Simulation summary

| formula | space group | system | method | result |
|---|---|---|---|---|
| Ti2GeSi3 | C2, #5 | Zr on the Ti site (ZrTi) (next to 3 Ge and 7 Si), sublattice concentration 1/12 | GGA-PBE | unit-cell parameter a 4.899 Å; lattice parameter b 8.409 Å; unit-cell parameter c 4.974 Å; average of the 10 shortest interatomic distances from the doping site 2.775 Å; relative variation of the volume per atom 1.477 % |
| Cu3AgO2 | - | slab model of the (0001) surface, thickness ≈ 12 Å, indices referred to the ordered cell | GGA-PBE | unit-cell parameter a 5.708 Å; average nearest-neighbour interatomic distance 1.922 Å |
| L12 LaTl3 | Pm-3m | Hg substituting for Tl, 1 in 24 | GGA-PBEsol | unit-cell parameter a 4.786 Å; average of the 12 shortest interatomic distances from the doping site 3.363 Å; relative variation of the volume per atom -0.278 % |
| LiSbS2 | P21/m | - | GGA-PBE | unit-cell parameter a 5.608 Å; lattice parameter b 5.505 Å; unit-cell parameter c 5.687 Å; D_calc 3.649 g/cm^3; average nearest-neighbour interatomic distance 2.525 Å; lattice angle β of the conventional cell 91.51 deg |
| Al2PAs | P3m1 | - | GGA-PBEsol | unit-cell parameter a 3.941 Å; unit-cell parameter c 19.29 Å |
| ZnMgS2 | R3m, #160 | - | r²SCAN | unit-cell parameter a 3.901 Å; unit-cell parameter c 19.16 Å; D_calc 3.035 g/cm^3; average nearest-neighbour interatomic distance 2.362 Å; average distance from Mg to its 4 nearest neighbors 2.419 Å |
| PdAuSn8 | C222 | - | GGA-PBE | unit-cell parameter a 6.591 Å; lattice parameter b 11.72 Å; unit-cell parameter c 6.630 Å; D_calc 8.129 g/cm^3; average nearest-neighbour interatomic distance 2.841 Å; closest atom–atom distance 2.828 Å |
| SnZnO3 | R32, #155 | - | GGA-PBEsol | unit-cell parameter a 5.278 Å; unit-cell parameter c 14.22 Å |